We ran GGA-PBEsol on the band of the Mo-O stretch of O bonded to two Ga and Mo (mixed with the Ga-O stretch of O bonded to two Ga and Mo; skeletal bend at Ga bonded to five O; one mode per cell) at the reacting site after the step MoO2Cl2 → MoO2Cl* + Cl* on bare (010) facet of β-phase Ga2O3 (simulation cell of 1.4 nm²) (remark: such values missed their lab check in r2SCAN+rVV10; other bonds also changed, which the equation doesn't show; the product may have lower forms) and found that its harmonic frequency is 651 1/cm. When Tm-doped tetragonal (P42/nmc) Hf0.5Zr0.5O2 with Tm on 6.25% of cation sites and compensating vacancies on 1.56% of O sites (fully relaxed, single Hf15Zr15Tm2O63 SQS) is calculated with r2SCAN meta-GGA (remark: the same calculation in r2SCAN+rVV10 missed its lab check), the ΔE vs. Pca2_1 is 26.3 meV per formula unit. We ran r²SCAN+rVV10 on a single O adatom on bare TaC(100) (remark: not checked against measurements) and found that its ΔE_ads from the free atom (negative = exothermic) is -6.217 eV. When a C atom (in C2H3O2; bonded to 3 H and C) of the adsorbed product of the step OH* + AcOH → OAc* + H2O on hydroxylated bixbyite In2O3(111), with 3.4 bridging OH per nm² (coverage 0.56 per nm²) is calculated with PBEsol ΔSCF on r²SCAN+rVV10 geometries (remark: not checked against measurements; the product may have lower forms), the ΔE_B(C 1s) relative to C coordinated by 3 H and one C in AcOH gas is -1.74 eV. When the gas-phase ion-pair formation e⁻ + NiCl2(tmeda) → NiCl(tmeda)⁺ + Cl⁻ + e⁻ (tmeda: tetramethylethylenediamine) is calculated with r²SCAN-D4//ωB97X-D3(BJ) (remark: not checked against measurements), the thermodynamic threshold energy at 0 K is 6.10 eV. We ran RPBE-D3//r²SCAN+rVV10 on iPrOH adsorbed on bare wurtzite ZnO(10-10) (0.75 intact molecules per nm²) and found that its adsorption energy (negative if bound) is -1.52 eV. When layered hexagonal (held flat) AlN with Be on 12.5% of the cation sites and Ti on 12.5% of the cation sites (stress-free, one quasi-random Al36Be6Ti6N48 cell) is calculated with GGA-PBEsol (remark: not checked against measurements), the relative energy with respect to the wurtzite phase is 114.3 meV per formula unit. We ran r2SCAN meta-GGA on a Gd substitutional on Be (Gd_Be) in wurtzite BeO (remark: may be far off, from a poor partition) and found that its Bader charge on Gd for defect charge state q = +1 is 2.07 e, its Bader charge on Gd for defect charge state q = 0 is 1.54 e, its Bader charge on Gd for defect charge state q = -1 is 1.62 e, its Bader charge on Gd for defect charge state q = -2 is 1.18 e and its Bader charge on Gd for defect charge state q = -3 is 1.21 e. When a Zn atom (bonded to 4 O; 3.73 Å from the defect) (the lower in shift of 2 such) at interstitial H (charge -1; as H on metal; nearest metals Ga at 1.6 Å, In at 1.9 Å, Zn at 2.7 Å, Zn at 3.0 Å and Ga at 3.2 Å) in amorphous In-Ga-Zn-O (In:Ga:Zn = 2:1:3) is calculated with r2SCAN meta-GGA (remark: not checked against measurements; a learned potential made the glass; usually not the lowest form at this charge; without the cell's charged background, about 0.2 eV higher per unit of positive charge; with the core hole its sign may differ), the initial-state Zn 1s core-level shift (CLS) from the mean Zn binding energy in the defect-free film is -0.37 eV and the initial-state contribution to the Zn 1s binding energy shift, referenced to the same atom with no defect present is 0.06 eV. We ran r²SCAN+rVV10 on a free-standing (100) film of 2 cation layers cut from α-PbO2-type (Pbcn) SnO2 (indexed on a 4.7 × 5.7 × 5.2 Å cell, bare) (remark: not checked against measurements) and found that its ECN of cation layer 1 from each surface, averaged over the two sides is 4.8. When Mg/Hf co-substituted wurtzite Al0.75Sc0.25N with cation-site fractions of 4.17% Mg and 4.17% Hf (σ = 0, Al32Sc12Hf2Mg2N48 SQS (one configuration), homogeneous P reversal, wurtzite → h-BN-like → inverted wurtzite) is calculated with r²SCAN+rVV10, the mean anion–cation relative displacement is 1.061 Å and the average effective charge carried by an anion during switching is -3.01 e. We ran binary-encounter-Bethe (BEB) theory on G0W0 levels//ωB97X-D3(BJ) on gaseous LaOCl (name: chlorooxolanthanum) (remark: not checked against measurements) and found that its electron-impact ionisation rate coefficient for Maxwellian electrons at kT = 2 eV is 6.2e-16 m³/s, its electron-impact ionisation rate coefficient for Maxwellian electrons at kT = 3 eV is 4.3e-15 m³/s, its electron-impact ionisation rate coefficient for Maxwellian electrons at kT = 5 eV is 2.3e-14 m³/s and its electron-impact ionisation rate coefficient for Maxwellian electrons at kT = 10 eV is 1e-13 m³/s. We ran RPBE//r²SCAN+rVV10 on a rearranged form of bare monoclinic ZrO2(001), after adsorbing 11.2 HF per nm² (1.07 nm² cell) (remark: a rebuilt layer, which a real surface needn't reach) and found that its surface-modification-induced change in vacuum level relative to the electrostatic potential at the slab center is -0.77 eV. When an In atom (bonded to 6 O at 2.11 to 2.37 Å) in amorphous In-Ga-Zn-O (In:Ga:Zn = 1:3:6) (pristine structure from quench run 6) is calculated with HSE06 on r²SCAN geometries (remark: such values missed their lab check, which had only other elements; a learned potential made the glass), the ¹¹⁵In NQCC (C_Q) is 199 MHz. We ran DD-PBE0 on HSE06 geometries on a defect pair of a Ti substitutional on Al and a Ca substitutional on Al (Ti_Al–Ca_Al) in AlN (charge +1, spin 1/2, about C1 symmetry, nucleus: Al with 4 N at 1.85 to 1.90 Å, 1.9 Å from the atom with the most spin, the lower in isotropic coupling's size of 2 such) (remark: the isotropic part lacks core polarization) and found that its ²⁷Al isotropic hyperfine coupling constant is -27.0 MHz and its ²⁷Al anisotropic hyperfine constant b (A∥ = a + 2b) is 0.80 MHz. When interstitial O atom in the vicinity of the a-ZrO2/a-Al2O3 interface (3.2 Å inside a-ZrO2 from interface 2, coordinated by 2 O (q = +2) or 3 Zr (q = -2)) is calculated with HSE06 hybrid DFT (remark: one site in one model), the total spin magnetic moment (q = 0) is 0.00 μB, the shortest interatomic distance from the O atom to a bonded neighbor, O, charge state 0 is 1.468 Å and the IAO charge of the O atom, charge state 0 is -0.45 e. When a defect pair of interstitial N and a Fe substitutional on Ga (N_i–Fe_Ga) in GaN (charge state +1, total spin 5/2, approximate point group C1) is calculated with DD-PBE0 on HSE06 geometries (remark: a state with opposed spins is lower; not HSE06's ground state), the total spin-up minus spin-down population of the Fe atoms is 3.62 electrons, the total spin-up minus spin-down population of the Ga atoms is 0.14 electrons and the total spin-up minus spin-down population of the N atoms is 1.23 electrons. We ran r²SCAN on r²SCAN+rVV10 geometries on a freestanding GaN thin film with (10-10) orientation and 6 cation layers derived from the wurtzite structure (P63mc) (2×1, bare, 1 Sc for Ga per cell (33 Å²), dopants in the topmost cation layer) (remark: the same calculation in r2SCAN+rVV10 missed its lab check) and found that its segregation energy from the film center, negative if favorable is -0.384 eV per Sc. When chemical (antisite) disorder in Al3Ti (space group No. 139) (D022 structure, Bragg-Williams order parameter 0.75 (1 = perfect order, 0 = random), initialized ferromagnetically) is calculated with GGA-PBEsol (remark: relaxed without spin), the magnetic moment magnitude averaged over atoms is 0.00 μB and the maximum absolute atomic magnetic moment is 0.00 μB. When In in an interstitial position (In_i) in IrO2 (space group No. 136) is calculated with optB86b-vdW on r²SCAN geometries (remark: not checked against measurements), the solution energy of In relative to bulk In is 4.51 eV. We ran HSE06 hybrid DFT on a defect pair of a P substitutional on C and a Mg substitutional on Si (P_C–Mg_Si) in 4H-CSi (4H polytype, charge +2, spin 3/2, on the quasi-cubic site of C and the quasi-cubic site of Si, about C3v symmetry, nucleus: C with 4 Si at 1.85 to 1.89 Å, 2.97 Å from the atom with the most spin, mean of 6 alike) and found that its isotropic ¹³C hyperfine coupling constant is 1.20 MHz, its dipolar part of the ¹³C hyperfine interaction, (A∥ − A_iso)/2 is 0.87 MHz, its N↑ − N↓ in the atom's Voronoi cell is 0.020 electrons, its PAW-sphere s spin population of the atom is 0.001 electrons and its integrated p spin density inside the atomic PAW sphere is 0.012 electrons. We ran r²SCAN+rVV10 on rutile TiO2 with 1 Dy for Ti and 1 F for O in 16 formula units (lowest arrangement found, stress-free, space group Cm, the ideal rutile cell's axes a ≤ b) (remark: not checked against measurements; the rutile cell can't hold a distortion that may lower it; the cell is polar, so this may be a frozen ferroelectric's response; undoped rutile TiO2 comes out much too soft; includes local shifts around the defects) and found that its polarization estimated from nominal ionic charges is 9.0 μC cm⁻². When an O atom (in O2Ru; bonded to Ru, and to Si of the surface) of reacted RuO4 (split into ClO2Ru (with Cl from the slab, on Si) and 2 × O (on Si)) on Cl-terminated Si(111) (one Cl per top-layer Si atom) (coverage 0.87 × 10¹⁴ cm⁻²) is calculated with PBEsol ΔSCF on r²SCAN+rVV10 geometries (remark: not checked against measurements; other products may be lower; less sure, as electrons probably drifted into a level that the hole pulls down), the O 1s binding energy minus that of O bonded to Ru in gaseous RuO4 is -2.79 eV. We ran TASK on a vacant N site near the interface of Si3N4 on both polar faces of Al0.25Ga0.75N (in Al0.25Ga0.75N, 1.4 Å from the metal-polar Al0.25Ga0.75N(0001)/Si3N4 interface (no. 1)) (remark: one site in one model; the same calculation in HSE06 missed its lab check) and found that its Fermi level position above the Al0.25Ga0.75N VBM where the stable charge state changes between +3 and +1 is 0.11 eV, its Fermi level position above the Al0.25Ga0.75N VBM where the stable charge state changes between +1 and 0 is 2.85 eV and its Fermi level position above the Al0.25Ga0.75N VBM where the stable charge state changes between 0 and -1 is 3.09 eV.